Calculated properties

Task: estimate the r²SCAN+rVV10 + harmonic transition-state theory on rescaled rev-vdW-DF2 geometries and vibrations result for outward diffusion of N at the Ta(110) surface (1.6 N atoms/nm², from its most stable site up to 2.15 Å deep to that on the surface).
Answer: decimal logarithm of the rate constant k in reciprocal seconds at 200 °C 4.1, decimal logarithm of the rate constant k in reciprocal seconds at 300 °C 5.7 and decimal logarithm of the rate constant k in reciprocal seconds at 400 °C 6.8

Task: estimate the ωB97M-V//ωB97X-D3(BJ) result for the gas-phase H-loss channel [ZrHF3]⁺ → [ZrF3]⁺ + H (remark: not checked against measurements).
Answer: energy of dissociation at 0 K 0.24 eV

Task: estimate the harmonic transition-state theory on RPBE//rev-vdW-DF2 result for the reaction SiHF3* → SiHF2* + F* on Si-terminated hexagonal MoSi2(10-11).
Answer: log10(k_1/s⁻¹), forward step, T = 200 °C -1.4, log10(k_1/s⁻¹), forward step, T = 300 °C 0.8, log10(k_1/s⁻¹), forward step, T = 400 °C 2.4 and reactive sticking coefficient at 300 °C (log10) -15.2

Q: What does LAK ΔSCF on r²SCAN geometries give for an O atom (bonded to 1 Al at 1.84 Å and 2 Hf at 2.02 to 2.15 Å; bonded to the added Al; 4.1 Å into the monoclinic HfO2(010) from the electrode's outer plane) at Al on Hf's site (3.3 Å into the monoclinic HfO2(010) from the electrode's outer plane) in a stack of TiN(001)/m-HfO2(010)/TiN(001) (+3.7 O/nm²) (remark: atoms' shifts narrowly missed their lab check; one small model of the interface; the oxide's binding energies are probably too high)?
A: The O 1s binding energy relative to the Fermi level, calibrated to one measured line is 530.52 eV.

Task: estimate the r²SCAN+rVV10 result for B-doped wurtzite GaN with B on 16.7% of cation sites (stress-free, Ga40B8N48 SQS supercell, one configuration).
Answer: average effective coordination number of Ga 4.0, average first-shell bond length of Ga 1.934 Å, average effective coordination number of B 3.8, average first-shell bond length of B 1.625 Å, average effective coordination number of N 3.4 and average first-shell bond length of N 1.828 Å

Task: estimate the B3LYP-D4/C-PCM result for TS2 for Si–O bond cleavage in Si(OSiH3)(OH)2-OSiH3 (SiO2 cluster model) by aqueous H2PO4⁻ (3 further explicit waters, etchant at 1 mol/L, associative path; at this point: Si-O breaks and H transfer).
Answer: silicon–oxygen separation along the bond to the leaving group 1.898 Å and imaginary frequency magnitude 676 cm^-1

Q: What does DD-RSH-CAM give for the Cl interstitial in Ge4Se3S (space group P-1) (atomically ordered alloy) (remark: a lower state may be missing; this method missed its lab check)?
A: The ε(+1/-1) − E_v is 0.64 eV and the E_c − ε(+1/-1) is 0.77 eV.

Q: What does scalar-relativistic PBE0 give for an isolated pair of neutral Se and Ag atoms (lowest electronic state found, classical scattering by the repulsive part of the potential, by centre-of-mass energy) (remark: not checked against measurements)?
A: The diffusion cross section at 100 eV is 4.51 Å², the diffusion cross section at 300 eV is 2.94 Å², the diffusion cross section at 1000 eV is 1.64 Å² and the diffusion cross section at 3000 eV is 0.857 Å².

Q: What does ωB97M-V//ωB97X-D3(BJ) give for the gas-phase dissociative ionization e⁻ + Si(tBu)F2 → SiF2⁺ + tBu + 2 e⁻ (remark: not checked against measurements)?
A: The thermochemical threshold at 0 K is 12.02 eV.

Q: What does r²SCAN+rVV10 give for the reaction Cl* + H* → HCl(g) (recombinative desorption) at the two atoms of one dimer (Si-Cl and Si-H) on Si(001)-(2×1) with H on the surrounding sites and one Ge atom in the nearest non-bonded equivalent top-layer site (2.36 nm² surface cell)?
A: The zero-point vibrational contribution to the energy of reaction to the separated products is -0.08 eV.

Q: What does PBEsol give for Mg-doped wurtzite ZnO with Mg on 50% of cation sites ((0001) film, +2% epitaxial strain, one Zn24Mg24O48 SQS supercell) (remark: not checked against measurements)?
A: The clamped static relative permittivity perpendicular to the c axis is 7.54 and the ε_33^S (static) is 9.31.

Q: What does HSE06 give for oxygen vacancy (V_O) close to the interface between amorphous HfO2 and amorphous In3GaZn2O8 (0.5 Å from interface 1 in a-In3GaZn2O8, coordinated by 1 Ga, 1 Hf and 1 Zn) (remark: one site in one model; a metastable level; this method missed its lab check)?
A: The E − E_V of amorphous In3GaZn2O8 for the vertical +1 → 0 transition is 2.41 eV, the E_rel (q: +1 → 0, after the vertical transition) is 1.26 eV, the E − E_V of amorphous In3GaZn2O8 for the vertical 0 → +1 transition is 0.03 eV, the E_rel (q: 0 → +1, after the vertical transition) is 1.13 eV and the mass-weighted displacement ΔQ between charge states +1 and 0 is 4.5 amu^½ Å.

Q: What does HISS give for O interstitial near the Si(001) interface with Si4O5N2 (8.1 Å into the Si from interface 1, bonded to 2 Si at charge 0, Fermi level at the VBM of Si, against O2 molecules) (remark: one site in one model; not checked against measurements)?
A: The defect formation energy in charge state 0 is -2.95 eV.

Q: What does harmonic transition-state theory on r²SCAN+rVV10//rev-vdW-DF2 give for the splitting of adsorbed CH into C and H adatoms on Co/Si-terminated CoSi2(110) (remark: the same calculation in rev-vdW-DF2 missed its lab check on barriers)?
A: The log10(k_1/s⁻¹), forward step, T = 200 °C is -5.4, the log10(k_1/s⁻¹), forward step, T = 300 °C is -2.1, the log10(k_1/s⁻¹), forward step, T = 400 °C is 0.2 and the base-10 logarithm of the per-site reverse rate constant in s⁻¹ at 300 °C and unit coverages is 4.6.

Task: estimate the RPBE//rev-vdW-DF2 result for C6* (chain) → CCCCC* + C* on Al-terminated Al3Ta(110) (chain-C6: a chain of bare carbon atoms) (remark: not checked against measurements).
Answer: reaction energy relative to isolated adsorbed species, without coadsorbate interactions 0.92 eV

Q: What does r²SCAN+rVV10 give for Si in place of Al at the 180° domain wall on (10-10) in wurtzite AlN (the zigzag inversion boundary IDB*, at +2% biaxial strain across the polar axis, charge +1, one defect per 93 Å² of wall, wall moving held flat) (remark: not checked against measurements)?
A: The ΔE‡ for motion of the undefected domain wall, same area of wall is 2.525 eV.

Q: What does DD-RSH-CAM give for F on the O site in WO3 (space group P21/c) (4e site, 2-fold W coordination, ⟨d⟩ = 1.91 Å) (remark: a less sure level; this method missed its lab check)?
A: The ε(+1/0) − E_v is 3.34 eV and the E_c − ε(+1/0) is 0.53 eV.

Task: estimate the r²SCAN+rVV10 result for polar o-HfO2 with 25% of the cations replaced by Sn (stress-free cell, one SQS of composition Hf24Sn8O64, uniform +P to -P reversal, polar ↔ spacer layers) (remark: this method missed its lab check; the path passes a structure below both polar states; real films switch at far lower fields).
Answer: intrinsic coercive field from the maximum slope of the switching path, forward 12.8 MV/cm and intrinsic E_c from the steepest slope of the path (backward) 14.8 MV/cm

Q: What does r²SCAN give for nitrogen vacancy (V_N) in the vicinity of the Si3N4/Si(001) interface (a-Si3N4 side, 0.2 Å from interface 2, site with 3 Si nearest neighbors) (remark: one site in one model; one charge is only metastable; the same calculation in HSE06 missed its lab check)?
A: The +3/+2 trap level above the silicon valence band edge is -0.17 eV.

Task: estimate the PBE0-D3(BJ)//ωB97X-D3(BJ) result for the gas-phase dissociative electron attachment e⁻ + InHMe2 → InHMe + CH3⁻ (remark: not checked against measurements).
Answer: thermochemical threshold at 0 K 2.70 eV

Q: What does PBE0-D3(BJ)//ωB97X-D3(BJ) give for the process TaOF2(g) + e⁻ → TaOF(g) + F⁺(g) + 2e⁻ (remark: not checked against measurements)?
A: The thermochemical threshold at 0 K is 24.06 eV.

Q: What does HISS + transition-state theory with r²SCAN prefactors give for H at an interstitial site in low-density amorphous InGaZnO4, ρ = 4.75 g cm⁻³ (number of atoms: 168, sample index: 4) (remark: a learned potential made the glass; the activation energy is too high, to judge by measurements)?
A: The defect diffusivity at 100 °C in charge state +1, as log10(D in cm²/s) is -22.0, the defect diffusivity at 200 °C in charge state +1, as log10(D in cm²/s) is -17.7, the defect diffusivity at 300 °C in charge state +1, as log10(D in cm²/s) is -15.0 and the defect diffusivity at 400 °C in charge state +1, as log10(D in cm²/s) is -13.0.

Task: estimate the r²SCAN result for Ge on the N site in β-Si3N4 (on N bonded to 3 Si at 1.73 Å on average, magnetization 0 μB per cell at charge +1 and 1 μB per cell at charge 0) (remark: one charge is never the lowest (negative U); such barriers missed their lab check, and real ones can be far lower).
Answer: electron capture barrier from Marcus theory (initial charge state +1) 0.25 eV

Q: What does r²SCAN+rVV10 give for the band of the Si-C stretch of CH3 bonded to Si (mixed with the wag of SiH2 bonded to C and Si; one mode per cell) at the reacting site before the step SiH2CH3* → SiH* + CH4(g) (at two bonded surface atoms (Si-SiH2CH3 and Si-H)) on Si(110) surface with all other sites capped by H (cell area 1.3 nm²) (remark: not checked against measurements; this method's intensities are noisy on Si and Ge, and weak ones by twofold or more)?
A: The surface-normal component of the infrared intensity per cell is 21 km/mol.